With optB86b-vdW, we obtain for In4Fe [#229] a bulk elastic modulus of 64 GPa.